Calculated properties

We ran r2SCAN+rVV10 on CuHg₂Te₃ (Imm2, no. 44) and found that its bulk elastic modulus is 50 GPa.
When the Ta₂O₅(100) (C2/c)/InGaZnO₄(112̄0) (R3m) heterointerface is calculated with r2SCAN+rVV10 with HSE06 band edges, the VBM of Ta₂O₅ relative to InGaZnO₄ is -0.593 eV and the CBM of Ta₂O₅ relative to InGaZnO₄ is 1.11 eV.
When CoSi₂ in contact with InGaAs₂(110) is calculated with r2SCAN with HSE06 band edges (remark: this method failed a lab check: a barrier's change between two contacts on one III–V crystal; this method failed a lab check: a barrier's change between two nitrides or other such compounds on Si or Ge), the Schottky barrier to the conduction band is -0.0762 eV and the Schottky barrier to the valence band is 0.595 eV.
When I-42d ZnSiAs2(100) on Fm-3m SrO(100) is calculated with r2SCAN+rVV10 with HSE06 band edges, the VBM of ZnSiAs₂ relative to SrO is 1.47 eV and the CBM of ZnSiAs₂ relative to SrO is -1.61 eV.
When Dy₃Pd₂Hg₃ (P6̄2m, no. 189) is calculated with r²SCAN, the mass density is 12.03 g/cm3, the ΔE vs. competing phases is -17 meV per atom and the total density of states (TDOS) at EF is 0.49 per eV per atom.
When the ZrPtGe(001) (Pnma)/ZnF₂(110) (P4₂/mnm) interface is calculated with r2SCAN+rVV10, the minimum atom–atom distance between film and substrate is 2.22 Å and the interface dipole is -0.554 eV.
We ran r²SCAN on the (100) surface of SrCu2S2 (I41/amd) and found that its γ_surf is 0.43 J/m^2.
We ran r2SCAN+rVV10 on Fd-3m Fe3O4(100) on Fm-3m Pd(100), fit 2 and found that its ideal work of separation is 2.28 J/m^2, its minimum atom–atom distance between film and substrate is 2.35 Å and its work function of Fe₃O₄ minus that of Pd is -1.20 eV.
We ran r²SCAN on HfTiC2 (R-3m) and found that its shear elastic modulus is 189 GPa and its E-modulus is 453 GPa.
We ran r2SCAN+rVV10 with HSE06 band edges on F-43m CdSe(110) on R3m GeTe(11-20) and found that its VBM of CdSe relative to GeTe is -1.44 eV and its CBM of CdSe relative to GeTe is -0.754 eV.
When monolayer SnSe₂ contacted by Pd(100) is calculated with r2SCAN+rVV10 with HSE06 band edges (remark: the sheet didn't stay whole; this method failed a lab check: a barrier's change between two contacts, against spectra), the Schottky barrier to the conduction band is 0.132 eV and the Schottky barrier to the valence band is 1.30 eV.
We ran r2SCAN+rVV10 on the Au(100) (Fm3̄m)/Ag₂BaGeS₄(001) (I4̄2m) interface (remark: this method failed a lab check: work of separation) and found that its ideal work of separation is 1.05 J/m^2.
When the ScPt(110) (Pm3̄m)/Sm₂O₂S(0001) (P3̄m1) interface, lattice match 2 is calculated with r2SCAN+rVV10, the minimum atom–atom distance between film and substrate is 2.03 Å and the interface dipole is 0.921 eV.
When the ZrO₂(110) (Fm3̄m)/GaSb(110) (F4̄3m) interface is calculated with r2SCAN+rVV10, the ideal work of separation is 0.896 J/m^2, the minimum atom–atom distance between film and substrate is 1.85 Å and the interface dipole is -1.72 eV.
We ran r2SCAN+rVV10 on Pnma Sb2Se3(100) on C2/m Gd3BiO3(100) and found that its ideal work of separation is 0.773 J/m^2, its minimum atom–atom distance between film and substrate is 2.91 Å and its interface dipole is 0.950 eV.
We ran r2SCAN+rVV10 with HSE06 band edges on the ZrMo₂(110) (Fd3̄m)/BiVO₄(010) (Pbcn) contact (remark: this method failed a lab check: a barrier's change between two metals on one substrate) and found that its Schottky barrier to the conduction band is 0.314 eV and its Schottky barrier to the valence band is 3.24 eV.
We ran r2SCAN+rVV10 with HSE06 band edges on the TiO₂(100) (P4₂/mnm)/GeO₂(101̄1) (P3₁21) heterointerface and found that its VBM of TiO₂ relative to GeO₂ is 1.30 eV and its CBM of TiO₂ relative to GeO₂ is -0.754 eV.
When the Si₃N₄(101̄0) (P31c)/Rb₂S(110) (Fm3̄m) heterointerface is calculated with r2SCAN+rVV10 with HSE06 band edges, the VBM of Si₃N₄ relative to Rb₂S is 0.610 eV and the CBM of Si₃N₄ relative to Rb₂S is 3.79 eV.
We ran a dielectric-dependent hybrid + SOC on a BaTiO₃/BaSnO₃ heterostructure, pseudomorphic on SrSnO₃(001) (remark: this method failed a lab check: barrier for electrons) and found that its CBM of BaSnO₃ relative to BaTiO₃ is -0.472 eV.
When I-42m Cu2CdGeSe4(001) on Pbca PdS2(001) is calculated with r2SCAN+rVV10 with HSE06 band edges, the VBM of Cu₂CdGeSe₄ relative to PdS₂ is 0.0405 eV and the CBM of Cu₂CdGeSe₄ relative to PdS₂ is -0.0375 eV.
We ran HSE06 + SOC on an In₀.₆₂₅Ga₀.₃₇₅As₀.₃₇₅P₀.₆₂₅/InₓAl₁₋ₓAs (x = 0.625) heterostructure, pseudomorphic on In₀.₆₂₅Al₀.₃₇₅As(001) and found that its CBM of In₀.₆₂₅Al₀.₃₇₅As relative to In₀.₆₂₅Ga₀.₃₇₅As₀.₃₇₅P₀.₆₂₅ is 0.129 eV, its VBM of In₀.₆₂₅Ga₀.₃₇₅As₀.₃₇₅P₀.₆₂₅ relative to In₀.₆₂₅Al₀.₃₇₅As is 0.0450 eV, its calculated bandgap of In₀.₆₂₅Ga₀.₃₇₅As₀.₃₇₅P₀.₆₂₅ is 0.960 eV and its calculated bandgap of In₀.₆₂₅Al₀.₃₇₅As is 1.13 eV.
We ran r2SCAN+rVV10 on the Lu₂O₃(100) (Ia3̄)/ZnGa₂S₄(100) (I4̄) interface and found that its ideal work of separation is 1.19 J/m^2, its minimum atom–atom distance between film and substrate is 1.82 Å and its interface dipole is -1.00 eV.
When the ScB₂(101̄1) (P6/mmm)/Sr₂B₂O₅(001) (P2₁/c) contact is calculated with r2SCAN+rVV10 with HSE06 band edges (remark: this method failed a lab check: a barrier's change between two metals on one substrate), the Schottky barrier to the conduction band is 1.71 eV and the Schottky barrier to the valence band is 4.46 eV.
We ran r2SCAN+rVV10 on the PtSi(100) (Pnma)/AlInN₂(100) (Pmc2₁) [wurtzite (11-20)] interface, lattice match 2 and found that its minimum atom–atom distance between film and substrate is 1.72 Å and its interface dipole is 1.31 eV.